Simulation summary

When gaseous W(NtBu)2(NEtMe)2 is calculated with PBE0-D3(BJ), the shortest W-N bond in the coordination sphere of the central atom is 1.757 angstrom, the max. W-N bond length (central atom to ligand) is 1.961 angstrom, the intrinsic atomic orbital (IAO) charge of the central W atom is 1.48 e and the Bader charge of the central W atom is 2.55 e.